{"compound": "ZrNi₂Ga₅", "space_group": "I4/mmm", "method": "r2SCAN meta-GGA", "unscreened free-carrier plasma energy ħω_p [eV]": 4.38, "minimum unscreened plasma energy over polarizations [eV]": 3.39, "lowest-energy plasmon [eV]": 15.26, "total solar absorptance of an opaque surface [%]": 43, "VLT (10 nm film) [%]": 19, "spectral width of the hyperbolic regime [eV]": 0.00}
{"compound": "BaAuSb3", "space_group": "P21/m", "method": "r²SCAN+rVV10", "unscreened free-carrier plasma energy ħω_p [eV]": 4.44, "minimum unscreened plasma energy over polarizations [eV]": 1.50, "lowest-energy plasmon [eV]": 11.77, "−Re(ε)/Im(ε) at a wavelength of 633 nm": 0.04, "total solar absorptance of an opaque surface [%]": 43, "VLT (10 nm film) [%]": 26}
{"compound": "Pd3AuAl4", "space_group": "R3", "method": "r2SCAN meta-GGA", "unscreened free-carrier plasma energy ħω_p [eV]": 4.84, "minimum unscreened plasma energy over polarizations [eV]": 4.72, "lowest-energy plasmon [eV]": 18.04, "total solar absorptance of an opaque surface [%]": 44, "VLT (10 nm film) [%]": 25, "spectral width of the hyperbolic regime [eV]": 0.00}
{"compound": "manganese aluminum (MnAl)", "space_group": "I4₁/amd", "method": "r2SCAN meta-GGA", "unscreened free-carrier plasma energy ħω_p [eV]": 4.63, "minimum unscreened plasma energy over polarizations [eV]": 3.48, "lowest-energy plasmon [eV]": 17.49, "−Re(ε)/Im(ε) at a wavelength of 633 nm": 0.16, "total solar absorptance of an opaque surface [%]": 43, "VLT (10 nm film) [%]": 28}
{"compound": "BaPt₂Sb₂", "space_group": "P2₁/m", "method": "r2SCAN meta-GGA", "unscreened free-carrier plasma energy ħω_p [eV]": 4.11, "minimum unscreened plasma energy over polarizations [eV]": 2.46, "lowest-energy plasmon [eV]": 12.23, "−Re(ε)/Im(ε) at a wavelength of 633 nm": 0.23, "total solar absorptance of an opaque surface [%]": 45, "VLT (10 nm film) [%]": 41}
{"compound": "Y3Al2", "space_group": "P4/mbm", "method": "r2SCAN meta-GGA", "unscreened free-carrier plasma energy ħω_p [eV]": 2.35, "minimum unscreened plasma energy over polarizations [eV]": 2.16, "lowest-energy plasmon [eV]": 12.86, "−Re(ε)/Im(ε) at a wavelength of 633 nm": 0.59, "total solar absorptance of an opaque surface [%]": 44, "VLT (10 nm film) [%]": 45}
{"compound": "PtSn₅", "space_group": "I4/mcm", "method": "r2SCAN meta-GGA", "unscreened free-carrier plasma energy ħω_p [eV]": 4.74, "minimum unscreened plasma energy over polarizations [eV]": 4.57, "lowest-energy plasmon [eV]": 14.22, "−Re(ε)/Im(ε) at a wavelength of 633 nm": 0.48, "total solar absorptance of an opaque surface [%]": 27, "VLT (10 nm film) [%]": 13}
{"compound": "Pd₂RhSn", "space_group": "I4̄m2", "method": "r2SCAN meta-GGA", "unscreened free-carrier plasma energy ħω_p [eV]": 5.04, "minimum unscreened plasma energy over polarizations [eV]": 4.99, "lowest-energy plasmon [eV]": 17.82, "−Re(ε)/Im(ε) at a wavelength of 633 nm": 0.15, "total solar absorptance of an opaque surface [%]": 40, "VLT (10 nm film) [%]": 25}
{"compound": "Hf₅Ti", "space_group": "P6̄2m", "method": "r2SCAN meta-GGA", "unscreened free-carrier plasma energy ħω_p [eV]": 3.48, "minimum unscreened plasma energy over polarizations [eV]": 3.39, "lowest-energy plasmon [eV]": 17.11, "total solar absorptance of an opaque surface [%]": 42, "VLT (10 nm film) [%]": 18, "spectral width of the hyperbolic regime [eV]": 0.00}
{"compound": "Ca₂NiZn", "space_group": "Amm2", "method": "r2SCAN meta-GGA", "unscreened free-carrier plasma energy ħω_p [eV]": 4.30, "minimum unscreened plasma energy over polarizations [eV]": 3.26, "lowest-energy plasmon [eV]": 5.83, "−Re(ε)/Im(ε) at a wavelength of 633 nm": 0.41, "total solar absorptance of an opaque surface [%]": 36, "VLT (10 nm film) [%]": 35}
{"compound": "CaMgGa₃", "space_group": "Cmcm", "method": "r2SCAN meta-GGA", "unscreened free-carrier plasma energy ħω_p [eV]": 4.73, "minimum unscreened plasma energy over polarizations [eV]": 3.17, "lowest-energy plasmon [eV]": 13.03, "−Re(ε)/Im(ε) at a wavelength of 633 nm": 0.01, "total solar absorptance of an opaque surface [%]": 44, "VLT (10 nm film) [%]": 28}
{"compound": "Sc₄MoSi₃", "space_group": "I4/mcm", "method": "r2SCAN meta-GGA", "unscreened free-carrier plasma energy ħω_p [eV]": 2.44, "minimum unscreened plasma energy over polarizations [eV]": 2.28, "lowest-energy plasmon [eV]": 16.85, "total solar absorptance of an opaque surface [%]": 49, "VLT (10 nm film) [%]": 28, "spectral width of the hyperbolic regime [eV]": 0.00}
{"compound": "Sc₈NSe₃S₃", "space_group": "R3̄m", "method": "r2SCAN meta-GGA", "unscreened free-carrier plasma energy ħω_p [eV]": 2.30, "minimum unscreened plasma energy over polarizations [eV]": 1.56, "lowest-energy plasmon [eV]": 18.32, "−Re(ε)/Im(ε) at a wavelength of 633 nm": 0.33, "total solar absorptance of an opaque surface [%]": 48, "VLT (10 nm film) [%]": 48}
{"compound": "Hf₄GaSnC₂", "space_group": "P6̄m2", "method": "r2SCAN meta-GGA", "unscreened free-carrier plasma energy ħω_p [eV]": 4.25, "minimum unscreened plasma energy over polarizations [eV]": 3.19, "lowest-energy plasmon [eV]": 17.95, "−Re(ε)/Im(ε) at a wavelength of 633 nm": 0.04, "total solar absorptance of an opaque surface [%]": 46, "VLT (10 nm film) [%]": 29}
{"compound": "Sr₂MgNi₄Sn₃", "space_group": "P4̄m2", "method": "r2SCAN meta-GGA", "unscreened free-carrier plasma energy ħω_p [eV]": 4.05, "minimum unscreened plasma energy over polarizations [eV]": 3.38, "lowest-energy plasmon [eV]": 12.51, "−Re(ε)/Im(ε) at a wavelength of 633 nm": 0.46, "total solar absorptance of an opaque surface [%]": 39, "VLT (10 nm film) [%]": 39}
{"compound": "Sr₂AuIn₅", "space_group": "Cmcm", "method": "r2SCAN meta-GGA", "unscreened free-carrier plasma energy ħω_p [eV]": 3.32, "minimum unscreened plasma energy over polarizations [eV]": 2.78, "lowest-energy plasmon [eV]": 10.56, "−Re(ε)/Im(ε) at a wavelength of 633 nm": 0.27, "total solar absorptance of an opaque surface [%]": 37, "VLT (10 nm film) [%]": 20}
{"compound": "Ni₆CuZn₅", "space_group": "Immm", "method": "r2SCAN meta-GGA", "unscreened free-carrier plasma energy ħω_p [eV]": 5.60, "minimum unscreened plasma energy over polarizations [eV]": 4.69, "lowest-energy plasmon [eV]": 12.82, "−Re(ε)/Im(ε) at a wavelength of 633 nm": 0.54, "total solar absorptance of an opaque surface [%]": 37, "VLT (10 nm film) [%]": 33}
{"compound": "Cr₂MnNi₉", "space_group": "P4/mmm", "method": "r2SCAN meta-GGA", "unscreened free-carrier plasma energy ħω_p [eV]": 3.86, "minimum unscreened plasma energy over polarizations [eV]": 3.60, "lowest-energy plasmon [eV]": 11.76, "total solar absorptance of an opaque surface [%]": 35, "VLT (10 nm film) [%]": 12, "spectral width of the hyperbolic regime [eV]": 0.00}
{"compound": "Mg₂Pd₅Bi", "space_group": "I4/mmm", "method": "r2SCAN meta-GGA", "unscreened free-carrier plasma energy ħω_p [eV]": 4.67, "minimum unscreened plasma energy over polarizations [eV]": 4.58, "−Re(ε)/Im(ε) at a wavelength of 633 nm": 0.40, "total solar absorptance of an opaque surface [%]": 36, "VLT (10 nm film) [%]": 24, "spectral width of the hyperbolic regime [eV]": 0.00}
{"compound": "Sr₂PdAu₇", "space_group": "P4̄m2", "method": "r2SCAN meta-GGA", "unscreened free-carrier plasma energy ħω_p [eV]": 4.03, "−Re(ε)/Im(ε) at a wavelength of 633 nm": 0.06, "total solar absorptance of an opaque surface [%]": 43, "VLT (10 nm film) [%]": 35, "spectral width of the hyperbolic regime [eV]": 0.00, "mean imaginary part of the interband dielectric function from 800 to 2500 nm": 30}
{"compound": "La₂CuAu", "space_group": "P2₁/m", "method": "r2SCAN meta-GGA", "unscreened free-carrier plasma energy ħω_p [eV]": 3.50, "minimum unscreened plasma energy over polarizations [eV]": 3.41, "lowest-energy plasmon [eV]": 4.68, "energy width of the transparent range above the plasmon [eV]": 0.00, "−Re(ε)/Im(ε) at a wavelength of 633 nm": 0.76, "total solar absorptance of an opaque surface [%]": 37}
{"compound": "Sc4NiAu3", "space_group": "P4/mmm", "method": "r2SCAN meta-GGA", "unscreened free-carrier plasma energy ħω_p [eV]": 5.80, "minimum unscreened plasma energy over polarizations [eV]": 5.73, "lowest-energy plasmon [eV]": 12.30, "−Re(ε)/Im(ε) at a wavelength of 633 nm": 0.28, "total solar absorptance of an opaque surface [%]": 40, "VLT (10 nm film) [%]": 54}
{"compound": "MgPt2Al5", "space_group": "Immm", "method": "r2SCAN meta-GGA", "unscreened free-carrier plasma energy ħω_p [eV]": 5.43, "minimum unscreened plasma energy over polarizations [eV]": 4.85, "lowest-energy plasmon [eV]": 17.28, "−Re(ε)/Im(ε) at a wavelength of 633 nm": 0.35, "total solar absorptance of an opaque surface [%]": 36, "VLT (10 nm film) [%]": 24}
{"compound": "Cu₁₀GaAl₆", "space_group": "P3̄1m", "method": "r2SCAN meta-GGA", "unscreened free-carrier plasma energy ħω_p [eV]": 6.29, "lowest-energy plasmon [eV]": 15.74, "−Re(ε)/Im(ε) at a wavelength of 633 nm": 0.21, "total solar absorptance of an opaque surface [%]": 30, "VLT (10 nm film) [%]": 17, "spectral width of the hyperbolic regime [eV]": 0.00}